Relaxed structures from a DFT study of these cases:
- Ta in place of one Si atom in the top plane of the Mo/Si-terminated tetragonal MoSi2(110) surface
- Ta in place of one Si atom 2.3 Å below the Mo/Si-terminated tetragonal MoSi2(110) surface
- Ta in place of one Si atom 4.5 Å below the Mo/Si-terminated tetragonal MoSi2(110) surface

They can include metastable forms, forms that only their symmetry keeps from distorting, and reference structures, such as a clean host or a free molecule. Many lattices were held, and may come from another functional. Learned potentials proposed many of the starting structures, and made any amorphous part.

A slab (18 Mo, 35 Si and 1 Ta atoms), relaxed in rev-vdW-DF2 with the first 18 atoms held:
54
Lattice="7.8727 0 0 -3.9298 6.8142 0 0 0 24.9" pbc="T T F"
Si -0.647 1.121 5.5
Mo 1.969 1.136 5.5
Si 4.585 1.15 5.5
Mo -1.965 3.407 5.5
Si 0.651 3.421 5.5
Si 3.292 3.393 5.5
Si -3.283 5.693 5.5
Si -0.642 5.664 5.5
Mo 1.974 5.678 5.5
Mo 0 0 7.773
Si 2.616 0.014 7.773
Si -1.318 2.286 7.773
Si 1.322 2.257 7.773
Mo 3.938 2.271 7.773
Si -2.612 4.529 7.773
Mo 0.004 4.543 7.773
Si 2.62 4.557 7.773
Si 1.327 6.8 7.773
Si -0.648 1.124 10.047
Mo 1.971 1.135 10.036
Mo -1.965 3.407 10.032
Si 3.29 3.396 10.049
Si -3.28 5.687 10.049
Si -0.644 5.667 10.049
Mo 1.973 5.677 10.036
Si 4.587 1.145 10.054
Si 0.654 3.418 10.054
Si 2.623 0.006 12.323
Si -1.318 2.285 12.311
Si 1.318 2.262 12.327
Mo 3.944 2.275 12.305
Si -2.615 4.534 12.328
Mo -0.001 4.54 12.305
Si 2.625 4.547 12.323
Mo -3.927 6.81 12.3
Si 1.325 6.806 12.327
Mo 1.96 1.14 14.544
Mo 1.975 5.689 14.544
Si -0.66 1.145 14.591
Si 4.579 1.137 14.602
Mo -1.966 3.41 14.593
Si 0.665 3.42 14.602
Si 3.283 3.405 14.642
Si -3.294 5.712 14.604
Si -0.648 5.678 14.642
Mo -0.034 0.06 16.744
Mo 3.9 2.226 16.765
Mo 0.063 4.553 16.765
Si 1.322 2.265 16.852
Si 1.321 6.805 16.852
Si 2.592 0.038 16.985
Si -1.331 2.308 17.009
Ta -2.625 4.552 16.993
Si 2.611 4.59 16.985

A slab (18 Mo, 35 Si and 1 Ta atoms), relaxed in rev-vdW-DF2 with the first 18 atoms held:
54
Lattice="7.8727 0 0 -3.9298 6.8142 0 0 0 24.9" pbc="T T F"
Si -0.647 1.121 5.5
Mo 1.969 1.136 5.5
Si 4.585 1.15 5.5
Mo -1.965 3.407 5.5
Si 0.651 3.421 5.5
Si 3.292 3.393 5.5
Si -3.283 5.693 5.5
Si -0.642 5.664 5.5
Mo 1.974 5.678 5.5
Mo 0 0 7.773
Si 2.616 0.014 7.773
Si -1.318 2.286 7.773
Si 1.322 2.257 7.773
Mo 3.938 2.271 7.773
Si -2.612 4.529 7.773
Mo 0.004 4.543 7.773
Si 2.62 4.557 7.773
Si 1.327 6.8 7.773
Mo 1.97 1.135 10.041
Si 4.59 1.146 10.049
Si 7.221 1.122 10.046
Mo -1.963 3.406 10.035
Si 0.653 3.419 10.047
Si 3.294 3.398 10.046
Mo 1.973 5.676 10.035
Si 4.59 5.687 10.049
Si -0.645 5.668 10.051
Si 2.611 0.022 12.319
Mo 7.863 0 12.3
Si 1.319 2.264 12.326
Mo 3.943 2.28 12.3
Si 6.563 2.267 12.311
Si -2.601 4.544 12.334
Mo 0.011 4.53 12.305
Si 2.632 4.54 12.311
Si 1.308 6.798 12.334
Si 7.222 1.118 14.632
Mo 1.94 1.187 14.601
Si 4.617 1.192 14.615
Si 0.657 3.411 14.629
Si 3.297 3.395 14.632
Mo 5.906 3.363 14.562
Mo 2.014 5.657 14.562
Si 4.539 5.686 14.616
Ta -0.665 5.707 14.772
Mo 3.978 2.275 16.783
Mo 3.92 6.782 16.783
Si 1.335 2.236 16.923
Si 6.539 2.245 16.911
Si -2.564 4.52 16.909
Mo 0.035 4.49 16.889
Si 2.664 4.55 16.911
Si 1.311 6.755 16.909
Si 2.574 0.087 17.139

A slab (18 Mo, 35 Si and 1 Ta atoms), relaxed in rev-vdW-DF2 with the first 18 atoms held:
54
Lattice="7.8727 0 0 -3.9298 6.8142 0 0 0 24.9" pbc="T T F"
Si -0.647 1.121 5.5
Mo 1.969 1.136 5.5
Si 4.585 1.15 5.5
Mo -1.965 3.407 5.5
Si 0.651 3.421 5.5
Si 3.292 3.393 5.5
Si -3.283 5.693 5.5
Si -0.642 5.664 5.5
Mo 1.974 5.678 5.5
Mo 0 0 7.773
Si 2.616 0.014 7.773
Si -1.318 2.286 7.773
Si 1.322 2.257 7.773
Mo 3.938 2.271 7.773
Si -2.612 4.529 7.773
Mo 0.004 4.543 7.773
Si 2.62 4.557 7.773
Si 1.327 6.8 7.773
Mo 1.957 1.136 10.038
Si 4.575 1.167 10.025
Mo -1.959 3.418 10.038
Si 0.652 3.403 10.043
Si 3.288 3.399 10.049
Si -3.268 5.683 10.042
Mo 1.984 5.66 10.03
Si 7.211 1.121 10.062
Si -0.634 5.676 10.062
Si 2.566 0.016 12.338
Si -1.295 2.329 12.338
Mo 3.913 2.316 12.326
Mo -0.006 4.503 12.325
Si 2.634 4.533 12.347
Mo -3.891 6.803 12.325
Ta 5.238 0.017 12.415
Si 1.323 2.269 12.354
Si 5.25 4.534 12.354
Mo 1.956 1.126 14.6
Mo -1.951 3.413 14.6
Si 7.225 1.112 14.654
Si 4.569 1.177 14.737
Si 0.655 3.395 14.673
Si 3.295 3.386 14.673
Mo 1.999 5.633 14.653
Si -3.263 5.676 14.673
Si -0.634 5.66 14.654
Mo 3.938 2.271 16.819
Mo 0.01 4.539 16.802
Mo 3.942 6.807 16.802
Si 2.601 0.025 16.931
Si 1.33 2.231 16.942
Si -1.32 2.303 16.931
Si -2.594 4.509 16.942
Si 2.613 4.568 16.971
Si 1.341 6.774 16.968
